formula, space group, case, method, remark, result
"carbon incorporated interstitially at the coincidence phase boundary between Si-terminated, (111)-oriented CoSi2 and (0001)-oriented titanium", -, "A = 0.86 nm² per solute, coincidence lattice of 7:12 surface meshes, azimuthal rotation 10.9°, Ti strained by -2.2% and -2.2%", RPBE, "the same calculation in r2SCAN missed its lab check; an idealized interface, with no sites tried inside the Ti; the partner has distorted; the fracture surfaces are metastable; the interface was relaxed in a higher electronic state; the conductor would break within itself first", "ΔW_sep per solute atom (Rice-Wang), solute on the CoSi2 fracture surface, negative for embrittlement 3.48 eV"
B2 NiAl, Pm-3m, -, rev-vdW-DF2, -, shortest Al-Al interatomic distance 2.881 angstrom; nearest Al–Ni separation 2.495 angstrom; shortest Ni-Ni interatomic distance 2.881 angstrom
the gas-phase dissociative electron attachment e⁻ + TiCl3I → TiCl2I + Cl⁻, -, -, CCSD(T)//ωB97X-D3(BJ), not checked against measurements; some of this molecule's thresholds have a large triples correction, reaction threshold energy from thermochemistry at 0 K 0.48 eV
a 6-atom Ta cluster on bare TaC(100), -, "lowest form found, unreacted with the surface", DFT (PBEsol), "the same calculation in r2SCAN+rVV10 missed its lab check; a larger cell may hold a lower, longer shape; rests on an intact structure that is metastable against reacting with the surface", energy required to break up into separate 3- and 3-atom clusters on the surface 3.94 eV